DFT results

According to PBE, AuCr<sub>2</sub>CoO<sub>4</sub> [C2/m] has an electronic density of states near the Fermi level (within about 0.2 eV) of 0.294 states/eV per atom, a spin polarization near the Fermi level of -99.01 % and a maximum local spin moment of 2.392 μ_B.
According to PBE, ordered Sn<sub>0.5</sub>GeSi<sub>1.5</sub>N<sub>4</sub> [Pm] (uniaxial strain ε = -2% along [010]) has a maximum first-shell bond length around tin of 2.026 Å and an average transverse strain of 0.324 %.
At the PBE+D3(BJ) level, HfZrS4 [P-3m1] shows a V/N of 21.7 A^3/atom.
According to SevenNet-l3i5+D3(BJ) (machine-learned potential), ordered Ge<sub>0.5</sub>Si<sub>2.5</sub>N<sub>4</sub> [I-4] (-2% (110) biaxial strain) has a V/N of 9.6 A^3/atom.
According to MACE-MPA-0 (machine-learned potential), LiAlIr4O8 [F-43m] has a lowest zone-center optical phonon frequency (negative if imaginary) of 101.3 cm-1.
At the PBEsol level, ordered BaHf<sub>0.5</sub>Zr<sub>0.5</sub>O<sub>3</sub> [P4/mmm] shows a bulk modulus of 168 GPa.
According to rigid-ion Morse (force field), ordered SrZr<sub>0.5</sub>Ti<sub>0.5</sub>O<sub>3</sub> [P4/mcc] (+3% (001) biaxial strain) (remark: doubtful) has an energy difference ΔE with respect to the unstrained lattice of 20.98 meV/atom and an average in-plane stress (tensile positive) of 8.335 GPa.
At the PBEsol level, AlYO<sub>3</sub> [P3m1] (P = 4 GPa) shows a lowest zone-center optical phonon frequency (negative if imaginary) of 149.8 cm-1.